{"formula": "monoclinic ordered GaP0.6As0.4", "sg": "C2, No. 5", "case": "-2% (010) biaxial strain", "xc": "rSCAN", "directionally averaged hole effective mass (harmonic mean) [m0]": 0.200}
{"formula": "orthorhombic Bi2WO6", "sg": "Aea2, No. 41", "case": "+2% (100) biaxial strain", "xc": "vdW-DF3-opt1", "remark": "doubtful", "directionally averaged hole effective mass (harmonic mean) [m0]": 3.811}
{"formula": "wurtzite ZnO", "case": "applied [11-20]–[1-100] shear of +1.5%", "xc": "TASK", "directionally averaged hole effective mass (harmonic mean) [m0]": 0.804, "experiment": "unstrained ZnO (wurtzite, P63mc): hole mass 0.59 m_e"}
{"formula": "HgO", "sg": "P3221", "case": "-0.75% biaxial strain in the (10-10) plane", "xc": "r²SCAN-L", "remark": "doubtful", "directionally averaged hole effective mass (harmonic mean) [m0]": 1.878}
{"formula": "rhombohedral PbBi2S4", "sg": "R-3m, No. 166", "xc": "rVV10", "directionally averaged hole effective mass (harmonic mean) [m0]": 0.721}
{"formula": "Ca2Sr2SiGe", "sg": "P-4m2", "xc": "HSE12s", "remark": "doubtful", "directionally averaged hole effective mass (harmonic mean) [m0]": 0.659}
{"formula": "monoclinic BaSbSe2F", "sg": "P21/c, No. 14", "xc": "rVV10", "remark": "doubtful", "directionally averaged hole effective mass (harmonic mean) [m0]": 2.677}
{"formula": "orthorhombic Sc2TaN3O", "sg": "Immm, No. 71", "xc": "BEEF-vdW", "remark": "doubtful: the gap is so narrow that the bands may be inverted", "directionally averaged hole effective mass (harmonic mean) [m0]": 0.639}
{"formula": "triclinic C10H10O4S2", "sg": "P-1, No. 2", "xc": "MVS", "directionally averaged hole effective mass (harmonic mean) [m0]": 1.658}
{"formula": "fluorite CaF2", "case": "-3% (110) biaxial strain", "xc": "PBEsol", "directionally averaged hole effective mass (harmonic mean) [m0]": 1.790, "strain energy [meV atom⁻¹]": 11.94, "average in-plane normal stress (+ tensile, − compressive) [GPa]": -5.022}
{"formula": "rhombohedral Ba2AuSe2Br", "sg": "R-3m, No. 166", "xc": "PBEsol", "remark": "doubtful", "directionally averaged hole effective mass (harmonic mean) [m0]": 1.237}
{"formula": "monoclinic RbGdSeS", "sg": "P2/m, No. 10", "xc": "HSE06", "directionally averaged hole effective mass (harmonic mean) [m0]": 0.460, "Hill-averaged shear modulus GH [GPa]": 24.78, "Hill-averaged Young's modulus [GPa]": 61.50, "largest single-site spin moment (m_max) [μB]": 7.026, "νH": 0.241, "longitudinal sound velocity vl (polycrystalline) [km s⁻¹]": 3.843}
{"formula": "rhombohedral LiLuTe2", "sg": "R-3m, No. 166", "xc": "vdW-DF-cx", "directionally averaged hole effective mass (harmonic mean) [m0]": 0.345}
{"formula": "triclinic C16H10HgN4O2", "sg": "P-1, No. 2", "xc": "vdW-DF-cx", "directionally averaged hole effective mass (harmonic mean) [m0]": 1.713}
{"formula": "rhombohedral KMg4Sb3", "sg": "R-3m, No. 166", "xc": "PBEsol", "directionally averaged hole effective mass (harmonic mean) [m0]": 0.257}
{"formula": "orthorhombic Li2GeS3", "sg": "Imm2, No. 44", "xc": "r2SCAN", "directionally averaged hole effective mass (harmonic mean) [m0]": 1.063, "median energy of optical transitions [eV]": 6.898}
{"formula": "trigonal SrTeWO6", "sg": "P3, No. 143", "xc": "PBEsol", "remark": "doubtful: two programs disagree under PBEsol", "directionally averaged hole effective mass (harmonic mean) [m0]": 2.860}
{"formula": "monoclinic Cu2CdSiO2Te2", "sg": "C2, No. 5", "xc": "LAK", "directionally averaged hole effective mass (harmonic mean) [m0]": 0.859}
{"formula": "CsHgScF6", "sg": "P312", "xc": "LDA", "remark": "doubtful", "directionally averaged hole effective mass (harmonic mean) [m0]": 5.971}
{"formula": "SiN2", "sg": "Pa-3", "case": "-1.2% uniaxial strain along [001]", "xc": "GFN1-xTB (tight binding)", "remark": "doubtful", "directionally averaged hole effective mass (harmonic mean) [m0]": 1.202}
{"formula": "SrZrSeO6", "sg": "P312", "xc": "TASK", "remark": "doubtful", "directionally averaged hole effective mass (harmonic mean) [m0]": 4.638}
{"formula": "Mg2ZnGe2O7", "sg": "P-421m", "xc": "PBEsol", "remark": "doubtful", "directionally averaged hole effective mass (harmonic mean) [m0]": 2.796}
{"formula": "monoclinic Zr4SnS10", "sg": "C2/m, No. 12", "xc": "r²SCAN+D3(BJ)", "directionally averaged hole effective mass (harmonic mean) [m0]": 0.877}
{"formula": "YTaN2O", "sg": "Pmc21", "case": "at 20 GPa", "xc": "r2SCAN", "directionally averaged hole effective mass (harmonic mean) [m0]": 0.651}
{"formula": "CaK2Se2", "sg": "P-3m1", "case": "+0.8% biaxial strain in the (10-10) plane", "xc": "GLLB-SC", "remark": "doubtful", "directionally averaged hole effective mass (harmonic mean) [m0]": 3.247}
{"formula": "rhombohedral MgSc2S4", "sg": "R-3m, No. 166", "case": "lattice fixed to that of MgAl2S4", "xc": "r²SCAN+D3(BJ)", "directionally averaged hole effective mass (harmonic mean) [m0]": 1.012}
{"formula": "tetragonal Rb2GeH5F", "sg": "I4mm, No. 107", "xc": "SCAN", "directionally averaged hole effective mass (harmonic mean) [m0]": 1.308}
{"formula": "tetragonal Ti2RuNiAs2", "sg": "I-42d, No. 122", "xc": "vdW-DF3-opt1", "directionally averaged hole effective mass (harmonic mean) [m0]": 0.658}
{"formula": "KSrAs", "sg": "P4/nmm", "xc": "r2SCAN", "directionally averaged hole effective mass (harmonic mean) [m0]": 0.950, "median energy of optical transitions [eV]": 3.773}
{"formula": "Ga3Al2As5", "sg": "I-4m2", "case": "+1.5% uniaxial strain along [100]", "xc": "TPSS", "directionally averaged hole effective mass (harmonic mean) [m0]": 0.147, "strain energy [meV atom⁻¹]": 1.677, "applied uniaxial stress (σ > 0 for tension) [GPa]": 1.564}
{"formula": "tetragonal GdAgS2", "sg": "I41md, No. 109", "xc": "LDA+U", "directionally averaged hole effective mass (harmonic mean) [m0]": 0.526, "largest single-site spin moment (m_max) [μB]": 6.953}
{"formula": "monoclinic AlBiO3", "sg": "C2/m, No. 12", "case": "+2% (001) biaxial strain", "xc": "TASK", "remark": "doubtful", "directionally averaged hole effective mass (harmonic mean) [m0]": 2.544}